Simulation summary

When WNbSi4 [Amm2] is calculated with DFT (PBE), the ΔE_f is -0.17 eV/atom.
We ran PBE+D3(BJ) on MgZnO2 [P3m1] and found that its total energy with respect to the Pm structure is -1.25 meV atom⁻¹.
When NiSi [F-43m] is calculated with DFT (PBE), the electronic density of states near the Fermi level (within about 0.2 eV) is 0.492 states/eV per atom, the mean magnitude of the group velocity on the Fermi surface is 8.316 10⁵ m/s and the total energy with respect to the P213 structure is 641.4 meV atom⁻¹.
We ran MACE-MPA-0 (machine-learned potential) on InPdLi2 [F-43m] (remark: without LO-TO splitting) and found that its ω_max(Γ) is 344 cm⁻¹.
We ran r2SCAN meta-GGA on HfVS4 [P21/m] and found that its calculated band gap is 0.00 eV.
When AsSbSeTe2 [Cm] is calculated with DFT (PBEsol), the average volume per atom is 27.8 Å3/atom.
We ran r2SCAN meta-GGA on InGa3N4 [P3m1] and found that its ΔE_f is -0.45 eV/atom.
When double perovskite BiNaCs2F6 is calculated with DFT (PBEsol) (remark: without LO-TO splitting), the ω_max(Γ) is 451 cm⁻¹.
We ran DFT (PBEsol) on NiPdGeSi [Pm] and found that its lattice parameter a is 5.471 Å, its unit-cell edge length b is 3.437 Å, its lattice constant c is 5.914 Å, its theoretical density is 7.939 g/cc, its average nearest-neighbor distance is 2.369 Å and its ∠(a, c) of the conventional cell is 90.29 degrees.
We ran MACE-MPA-0 (machine-learned potential) on Ta4VC5 [C2/m] (at 6 GPa) and found that its average volume per atom is 10.6 Å3/atom.
We ran DFT (PBEsol) on AlPN2 [R3m] and found that its average volume per atom is 10.3 Å3/atom.
When Co2Mo [Fd-3m] is calculated with DFT (PBE), the electronic density of states near the Fermi level (within about 0.2 eV) is 1.616 states/eV per atom, the spin polarization near the Fermi level is -24.31 % and the maximum atom-resolved spin moment is 0.666 Bohr magnetons.